We ran PET-OMAD-S (machine-learned potential) on Nb4AsP3 (C2) (+2% axial strain in the [010] direction) and found that its V/N is 16.1 Å³ per atom.